Computed values

## hydroxylated monoclinic HfO2(-111), with 2.3 terminal OH and 2.3 bridging OH per nm², surface Hf atom (bonded to 6 O, and to O of the adsorbate; 2.0 Å below the adsorbate-free surface's top heavy atom) beside intact adsorbed hexafluoroacetylacetone (enol), coverage 0.76 per nm²
r2SCAN ΔSCF on r2SCAN+rVV10 geometries results
remark: its lab check passed, but had no case like this; at best metastable, as a reacted form is lower; a bond of the surface opens; less sure for a transition metal in a compound
Hf 4f7/2 binding energy shift relative to the substrate peak: 0.06 eV
Hf 4f7/2 core-level shift excluding final-state screening, relative to the same line of the substrate: 0.01 eV
final-state contribution to the Hf 4f7/2 core-level shift relative to the substrate peak: 0.05 eV